DFT results

Within HSE06 with spin–orbit coupling, n-type carriers in AsIrS (Pca2_1) is found to have a Seebeck coefficient at 300 K (doping 1e+18 per cm³) of -434 μV/K, a Seebeck coefficient at 300 K (doping 1e+19 per cm³) of -240 μV/K, a Seebeck coefficient at 300 K (doping 1e+20 per cm³) of -84 μV/K and a Seebeck coefficient at 300 K (doping 1e+21 per cm³) of -21 μV/K.
Within r2SCAN, BaCu2F7 (C2/c) (300 K) (remark: metallic, and in good metals electrons carry most of the heat; the lattice part leaves out scattering by electrons, so may be too high) is found to have a lattice thermal conductivity within one 100 nm grain (a) of 1.7 W/(m K), a lattice thermal conductivity within one 100 nm grain (b) of 1.7 W/(m K) and a lattice thermal conductivity within one 100 nm grain (c) of 1.5 W/(m K).
Within r²SCAN+U, MnO6Sc2V (P1) is found to have a rms displacement along one axis at 0 K (Mn) of 0.043 Å, a rms displacement along one axis at 0 K (Sc) of 0.041 Å, a rms displacement along one axis at 0 K (V) of 0.038 Å and a rms displacement along one axis at 0 K (O) of 0.055 Å.
Within HSE06 with spin–orbit coupling, holes in K3SiF7 (P4/mbm) (remark: The holes are so heavy that they may hop rather than move in bands, which the calculation assumes) is found to have a Seebeck coefficient at 600 K (doping 1e+18 per cm³) of 883 μV/K, a Seebeck coefficient at 600 K (doping 1e+19 per cm³) of 685 μV/K, a Seebeck coefficient at 600 K (doping 1e+20 per cm³) of 486 μV/K and a Seebeck coefficient at 600 K (doping 1e+21 per cm³) of 286 μV/K.
Within r2SCAN, CdO (P3m1) (at 300 K) is found to have a median free path (heat carriers) of 24 nm, a median speed (heat carriers) of 1.6 km/s and a median lifetime (heat carriers) of 14 ps.
Within r2SCAN, As4GeSe8 (F-43m) (remark: signs depend on the cell's orientation) is found to have a second-harmonic coefficient (d14) of -52.1 pm/V.
Holes in the valence band of FePS (P2_1/c) was studied in r²SCAN with spin–orbit coupling (remark: The undoped crystal's own electrons and holes change the coefficient by 10 μV/K or more up to 10¹⁹ per cm³ at 600 K and up to 10²⁰ at 900 K, and the second set's often at heavier doping and lower temperature too. Those values, of which some even have their sign reversed, hang on the gap, and on giving electrons and holes the same relaxation time. r2SCAN usually makes a gap too narrow), where its Seebeck coefficient at 600 K (doping 1e+18 per cm³) equals 310 μV/K, its Seebeck coefficient at 600 K (doping 1e+19 per cm³) equals 594 μV/K, its Seebeck coefficient at 600 K (doping 1e+20 per cm³) equals 411 μV/K and its Seebeck coefficient at 600 K (doping 1e+21 per cm³) equals 217 μV/K.
Within r²SCAN+rVV10, Sc3AsTe3 (P21/m) is found to have a theoretical band gap with spin-orbit coupling of 0.00 eV.
Within r²SCAN+rVV10, Ca5MgSe6 (C2/m) (300 K) is found to have a frequency below which heat is carried in 100 nm grains (50%) of 83 cm-1 and a frequency below which heat is carried in 100 nm grains (90%) of 140 cm-1.
Within HSE06, F6Li2V (P4_2/mnm) is found to have an electronic permittivity of 2.35, a refractive index of 1.53, a birefringence of 0.015, a reflectance below the gap of 0.044 and an electronic polarisability of 6.90 Å³ per formula unit.
Within r2SCAN, BiIrP (P2_1/c) is found to have a mean on site force constant (Ir) of 273 N/m, a mean on site force constant (Bi) of 182 N/m and a mean on site force constant (P) of 221 N/m.
sternbergite (AgFe2S3) (Cmce) was studied in r2SCAN, where its nearest neighbours (Fe–S) equals 2.24 Å and its nearest neighbours (Ag–S) equals 2.51 Å.